Within DD-RSH-CAM, a neutral Te vacancy in Hf3S5Te (space group P31m) (54-atom cell) is found to have a theoretical widest band gap in the vicinity of the Fermi level of 1.227 eV. Within PBEsol, CeIn4Pd(110) (space group Cmcm) (4.4 Å film) is found to have a net magnetization of 0.18 μB/atom. GePbSi2Y3 (space group P-1) was studied in r²SCAN, where its cell volume per atom equals 23.0 Å3/atom. Within SCAN+rVV10, V(N)× (next to 6 Hf) in Hf3N4Sc (space group Pm-3m) (32-atom cell, from the pure elements) (remark: doubtful: it includes the strain energy of another functional's geometry) is found to have a defect formation enthalpy ΔHf of 4.10 eV.